First-principles data

(1 0 3) GaTh2LaAs2 surface (Imm2, orthorhombic) | RPBE | adsorption energy of N by RPBE: -1.23 eV
Cu3Bi5I12 (R3, rhombohedral), spin-unpolarized | r2SCAN | volume: 39.3 Å³/atom
(1 0 2) KCuO2H2 surface (P21/c, monoclinic) | r²SCAN+rVV10 (remark: perhaps lowered by a distortion) | surface energy: 0.32 J/m2
crystal of SnSe grown at anion share 0.8 and a temperature of 570 °C, with sodium doping of 10^19.08 per cm³ | r²SCAN | log10 of the holes per cm³: 20.04 | log10 of the solubility per cm³: 20.46 | supersaturation: -0.353 eV